Simulation summary

Within r2SCAN meta-GGA, Zn5Cu2Ni5 in C2/m is found to have a DOS at the Fermi level of 0.42 per eV per atom.
Within r2SCAN + SOC, Cs3KAg2H6 in P-3m1 is found to have a valence-band spin splitting of 0.00 meV, a k-linear spin-splitting coefficient of the valence band of 0.00 eV Å, a spin-orbit-induced spin splitting in the conduction band of 0.00 meV and a conduction-band spin-splitting constant α of 0.00 eV Å.
Within r2SCAN shifted to the HSE06 gap, Sc4C3 in I-43d is found to have a RI (long-wavelength limit) of 3.76, an electronic part of the relative permittivity (εel) of 14.2, a refractive index at a wavelength of 589 nm of 4.37, an absorption threshold for vertical transitions at α = 1 μm⁻¹ of 1.01 eV, a calculated optical absorption onset relative to Eg of 0.01 eV and an absorption threshold for vertical transitions at α = 10 μm⁻¹ of 1.73 eV.
Within r2SCAN + SOC, VSrRbSe4 in P21/m is found to have a SOC-corrected r2SCAN band gap of 1.22 eV.
Within r2SCAN meta-GGA, SrGe2O5 in Cmce is found to have an elastic constant C44 of 35.3 GPa, an elastic constant C55 of 43.4 GPa and an elastic constant C66 of 85.2 GPa.
Within r2SCAN+rVV10, AuBa2Sb3 in Fmmm is found to have a 5p-projected electron count per Ba site in the occupied bands of 6.0, a normalized first moment of the occupied Ba 5p projected density of states about EF of -13.92 eV, a 5d-projected electron count per Au site in the occupied bands of 9.7, a normalized first moment of the occupied Au 5d projected density of states about EF of -4.84 eV, a 5s-projected electron count per Sb site in the occupied bands of 1.8 and a normalized first moment of the occupied Sb 5s projected density of states about EF of -9.30 eV.
The 121Sb Mössbauer spectrum of Ce6Mg23Sb in Fm-3m was studied in r2SCAN meta-GGA, where its Sb isomer shift relative to InSb equals 0.88 mm/s and its nuclear quadrupole coupling constant of antimony equals -0.01 mm/s.
Within HSE06 hybrid DFT, Ga2AuLiS4 in I-4 is found to have a calculated energy gap of 2.53 eV.
ordered PbZr0.25Ti0.75O3 in I4mm was studied in r2SCAN meta-GGA, where its band-gap shift per unit pressure equals -25.5 meV/GPa, its calculated band gap volume deformation potential equals 1.36 eV and its bulk modulus B equals 53.4 GPa.
SnV3O8 in Cm was studied in HSE06 hybrid DFT, where its calculated energy gap equals 1.34 eV.
Within r2SCAN meta-GGA, Au6AgCu in P4/mmm is found to have a L* of 83, a CIELAB a* of 11, a colour coordinate b* of 17 and a C* of 20.
Sn2Rh8Ti in Immm was studied in r2SCAN meta-GGA, where its 5p-projected electron count per Sn site in the occupied bands equals 2.5 and its normalized first moment of the occupied Sn 5p projected density of states about EF equals -3.72 eV.
K2AgUCl8 in P2/m was studied in r2SCAN+U, where its nearest-neighbour bond length d(Ag–Cl) equals 2.36 angstrom, its nearest-neighbour bond length d(U–Cl) equals 2.53 angstrom and its nearest-neighbour bond length d(K–Cl) equals 3.01 angstrom.
ZnCa2P in Amm2 was studied in r2SCAN meta-GGA, where its nearest-neighbour bond length d(Zn–P) equals 2.57 angstrom, its nearest-neighbour bond length d(Ca–P) equals 3.02 angstrom and its nearest-neighbour bond length d(Ca–Zn) equals 3.04 angstrom.
Within r2SCAN meta-GGA, GaAu2Ca2 in Immm is found to have a nearest-neighbour bond length d(Au–Ga) of 2.68 angstrom and a nearest-neighbour bond length d(Ca–Au) of 3.12 angstrom.
Pd7LaAs2 in I4/mmm was studied in r2SCAN meta-GGA, where its Vzz at the La nucleus equals -3.94 ×10²¹ V/m², its EFG asymmetry (La) equals 0.00, its magnitude of the La quadrupole coupling constant equals 19.6 MHz, its La NQR frequency ν_NQR (highest line) equals 4.20 MHz, its Vzz at the As nucleus equals 3.59 ×10²¹ V/m² and its EFG asymmetry (As) equals 0.00.
MnCo4Se8 in F-43m was studied in r2SCAN meta-GGA, where its elastic constant C11 equals 98.3 GPa, its elastic constant C12 equals 51.8 GPa and its elastic constant C44 equals 35.9 GPa.
Within r2SCAN+rVV10, Ac2OTe2 in Ibam is found to have a Vzz at the Ac nucleus of 35.4 ×10²¹ V/m², an EFG asymmetry (Ac) of 0.48, a Vzz at the O nucleus of 0.80 ×10²¹ V/m², an EFG asymmetry (O) of 0.43, a magnitude of the O quadrupole coupling constant of 0.496 MHz and an O NQR frequency ν_NQR (highest line) of 0.144 MHz.
Cs2Ag2NpTe4 in C2/m was studied in r2SCAN+rVV10, where its hole eff. mass (b direction) equals 0.38 mₑ and its effective mass of holes in the a direction equals 4.1 mₑ.
PtCuLa2O6 in P21/c was studied in r2SCAN meta-GGA, where its hole eff. mass (b direction) equals 1.7 mₑ and its effective mass of holes in the a direction equals 1.8 mₑ.
Ta3YSe6 in P6322 was studied in r2SCAN meta-GGA, where its density of states effective mass for electrons equals 1.4 mₑ, its effective DOS Nc (T = 300 K) equals 4.1e+19 per cm³, its CB1–CB2 separation equals 0.11 eV, its effective mass of holes equals 0.54 mₑ, its valence-band density-of-states effective mass equals 0.56 mₑ and its effective density of states for holes at T = 300 K equals 1e+19 per cm³.
Within r2SCAN+rVV10 shifted to the HSE06 gap, OsNaH2Br8 in C2/m is found to have a calculated optical absorption onset relative to Eg of 0.07 eV, an absorption threshold for vertical transitions at α = 10 μm⁻¹ of 1.86 eV, an α_dir(589 nm) of 22 per μm and a maximum theoretical PV efficiency for a 0.5-micrometer-thick absorber (direct absorption only) of 27.8 %.
Within r2SCAN+U, CrFeAg2O4 in P-3m1 is found to have a magnetisation μ0M of 0.36 T.
Co3Mn in Immm was studied in r2SCAN meta-GGA, where its DOS at the Fermi level equals 0.51 per eV per atom.
Within r2SCAN+U+rVV10, Mn2ZrF8·6H2O in C2/c is found to have an average Bader volume per Mn atom of 10.0 Å³, an average Bader volume per Zr atom of 9.3 Å³, an average Bader volume per O atom of 16.8 Å³, an average Bader volume per H atom of 1.6 Å³ and an average Bader volume per F atom of 13.8 Å³.
Ni5Li2O10 in C2/m was studied in r2SCAN+U shifted to the HSE06 gap, where its RI (long-wavelength limit) equals 2.56, its electronic part of the relative permittivity (εel) equals 6.53, its refractive index at a wavelength of 589 nm equals 2.82, its birefringence Δn at long wavelengths equals 0.547, its birefringence at 589 nm equals 0.682 and its absorption threshold for vertical transitions at α = 1 μm⁻¹ equals 2.42 eV.
Ni2Sc3 in R-3 was studied in r2SCAN meta-GGA, where its hyperbolic window width equals 0.00 eV and its absorptive part ε2 of the interband dielectric function averaged from 800 to 2500 nm equals 44.
Within r2SCAN meta-GGA, double perovskite YbSr2SbO6 is found to have a formation energy of -2.85 eV per atom.
Within r2SCAN + SOC, Ag2CdC2O6 in R-3 is found to have a valence-band spin splitting of 0.00 meV, a k-linear spin-splitting coefficient of the valence band of 0.00 eV Å, a spin-orbit-induced spin splitting in the conduction band of 0.00 meV and a conduction-band spin-splitting constant α of 0.00 eV Å.
Within r2SCAN meta-GGA, Sn4Ag3Ca2 in Fmmm is found to have a hyperbolic window width of 0.00 eV and an absorptive part ε2 of the interband dielectric function averaged from 800 to 2500 nm of 54.
Within r2SCAN meta-GGA, Sc3SiC3 in Cmcm is found to have an abs. cross section per particle volume (small sphere in water, 400–700 nm) of 14 μm²/μm³ and an abs. cross section per particle volume (small sphere in water, 700–1350 nm) of 7.1 μm²/μm³.
Within r2SCAN meta-GGA, SrCaZn in P4/mmm is found to have a cell volume per atom of 33.7 Å^3/atom.